DFT results

At the r²SCAN with hybrid band edges level, amorphous Al0.8Nd0.2O1.5 on GaN (remark: a learned potential made the glass; this method failed a lab check: barrier for electrons; 4f levels left out) shows a conduction band offset (barrier for electrons) of 2.13 eV.
According to r²SCAN+rVV10 with HSE06 band edges, a cubic TiIr3(100)/cubic ZnGa2O4(100) Schottky contact (remark: this method failed a lab check: a barrier's change between two metals on one substrate) has an n-type Schottky barrier height of 0.672 eV and a p-type Schottky barrier height of 3.75 eV.
According to r²SCAN+rVV10 with HSE06 band edges, a cubic TbZn(110)/orthorhombic AlGaN2(100) [wurtzite (11-20)] Schottky contact (remark: this method failed a lab check: a barrier's change between two metals on one substrate; 4f levels left out) has an n-type Schottky barrier height of 1.91 eV and a p-type Schottky barrier height of 2.48 eV.
According to r²SCAN+rVV10 with HSE06 band edges, I41/amd Sn(110) on Pnma LaAsTe(001) (remark: this method failed a lab check: a barrier's change between two metals on one substrate) has an n-type Schottky barrier height of 0.0461 eV and a p-type Schottky barrier height of 0.409 eV.
At the r²SCAN+rVV10 with HSE06 band edges level, a hexagonal TaS2(0001)/orthorhombic SrCaGe(100) Schottky contact (remark: this method failed a lab check: a barrier's change between two metals on one substrate) shows an n-type Schottky barrier height of 0.566 eV and a p-type Schottky barrier height of 0.290 eV.
At the r²SCAN+rVV10 with HSE06 band edges level, a hexagonal Ti3Al(0001)/cubic BAs(111)A Schottky contact, coincidence cell 3 (remark: this method failed a lab check: a barrier's change between two metals on one substrate) shows an n-type Schottky barrier height of 0.978 eV and a p-type Schottky barrier height of 0.777 eV.
At the r²SCAN with HSE06 band edges level, the Al/GaP(001) interface (remark: this method failed a lab check: a barrier's change between two contacts on one III–V crystal; this method failed a lab check: a barrier's change between two nitrides or other such compounds on Si or Ge) shows an n-type Schottky barrier height of 1.29 eV and a p-type Schottky barrier height of 0.940 eV. Experiment gives Al on GaP a Schottky barrier for electrons of 1.05 eV (298 K, chemically prepared surface, photoresponse) and a Schottky barrier for holes of 1.17 eV (interface Fermi level above valence-band maximum).
At the r²SCAN+rVV10 with HSE06 band edges level, V(110) on HfO2(110) (polar orthorhombic hafnia structure) shows an n-type Schottky barrier height of 1.51 eV.
At the r²SCAN+rVV10 with HSE06 band edges level, Pm-3m HoHg(100) on Fm-3m CaO(100) (remark: this method failed a lab check: a barrier's change between two metals on one substrate; 4f levels left out) shows an n-type Schottky barrier height of 0.378 eV and a p-type Schottky barrier height of 4.93 eV.
According to r²SCAN+rVV10 with HSE06 band edges, I4/mmm In(101) on F-43m CuI(110) (remark: this method failed a lab check: a barrier's change between two metals on one substrate) has an n-type Schottky barrier height of 2.02 eV and a p-type Schottky barrier height of 0.537 eV.
According to r²SCAN+rVV10 with HSE06 band edges, a tetragonal ZrH2(112)/rhombohedral GaF3(01-12) Schottky contact (remark: this method failed a lab check: a barrier's change between two metals on one substrate) has an n-type Schottky barrier height of 1.89 eV and a p-type Schottky barrier height of 5.87 eV.
According to r²SCAN+rVV10 with HSE06 band edges, Fm-3m Au(111) on F-43m GaSb(110), fit 3 (remark: this method failed a lab check: a barrier's change between two metals on one substrate) has an n-type Schottky barrier height of 0.437 eV and a p-type Schottky barrier height of 0.178 eV. Experiment gives Au on GaSb a Schottky barrier for electrons of 0.6 eV (300 K, vacuum cleaved, photoresponse) and a Schottky barrier for holes of 0.1 eV (excess group-V element expected at interface).
According to r²SCAN+rVV10 with HSE06 band edges, a cubic Ir(100)/tetragonal ZrO2(001) Schottky contact, coincidence cell 2 (remark: this method failed a lab check: a barrier's change between two metals on one substrate) has an n-type Schottky barrier height of 1.89 eV and a p-type Schottky barrier height of 3.80 eV.
At the r²SCAN+rVV10 with HSE06 band edges level, a cubic Pt(111)/orthorhombic Ag2SO4(001) Schottky contact (remark: this method failed a lab check: a barrier's change between two metals on one substrate) shows an n-type Schottky barrier height of 1.78 eV and a p-type Schottky barrier height of 1.38 eV.
According to r²SCAN with HSE06 band edges, the Lu/InGaP2(001) interface (remark: this method failed a lab check: a barrier's change between two contacts on one III–V crystal; this method failed a lab check: a barrier's change between two nitrides or other such compounds on Si or Ge) has an n-type Schottky barrier height of 0.463 eV and a p-type Schottky barrier height of 1.27 eV.
At the r²SCAN+rVV10 with HSE06 band edges level, a rhombohedral HgIn(01-12)/tetragonal TeO2(100) Schottky contact (remark: this method failed a lab check: a barrier's change between two metals on one substrate) shows an n-type Schottky barrier height of 1.69 eV and a p-type Schottky barrier height of 2.44 eV.
At the r²SCAN+rVV10 with HSE06 band edges level, a cubic Au(111)/hexagonal WS2(0001) Schottky contact (remark: this method failed a lab check: a barrier's change between two metals on one substrate) shows an n-type Schottky barrier height of 0.800 eV and a p-type Schottky barrier height of 0.704 eV.
At the r²SCAN+rVV10 with HSE06 band edges level, an orthorhombic Ni2Si(100)/rhombohedral BaSiF6(10-10) Schottky contact (remark: this method failed a lab check: a barrier's change between two metals on one substrate) shows an n-type Schottky barrier height of 3.78 eV and a p-type Schottky barrier height of 6.53 eV.
At the r²SCAN+rVV10 with HSE06 band edges level, a cubic PtIn2(110)/cubic SrSe(100) Schottky contact (remark: this method failed a lab check: a barrier's change between two metals on one substrate) shows an n-type Schottky barrier height of 0.966 eV and a p-type Schottky barrier height of 1.97 eV.
According to r²SCAN+rVV10 with HSE06 band edges, a cubic Au(100)/tetragonal BaTiO3(100) Schottky contact (remark: this method failed a lab check: a barrier's change between two metals on one substrate) has an n-type Schottky barrier height of 0.156 eV and a p-type Schottky barrier height of 3.13 eV.
According to r²SCAN with HSE06 band edges, the Hf/Ge(110) interface has an n-type Schottky barrier height of 0.470 eV and a p-type Schottky barrier height of 0.183 eV. When Hf on Ge is measured, the Schottky barrier for electrons is 0.64 eV (300 K, n-type, highest reported value).
According to r²SCAN+rVV10 with HSE06 band edges, the interface between Rh(001) and Ca-terminated CaSnO3(010) has an n-type Schottky barrier height of 0.799 eV.
At the r²SCAN+rVV10 with HSE06 band edges level, P6322 Ni3N(0001) on F-43m AlSb(111)B, fit 2 (remark: this method failed a lab check: a barrier's change between two metals on one substrate) shows an n-type Schottky barrier height of 1.00 eV and a p-type Schottky barrier height of 0.551 eV.
At the r²SCAN+rVV10 with HSE06 band edges level, a trigonal PdTe2(0001)/hexagonal MoTe2(0001) Schottky contact (remark: this method failed a lab check: a barrier's change between two metals on one substrate) shows an n-type Schottky barrier height of 0.613 eV and a p-type Schottky barrier height of 0.596 eV.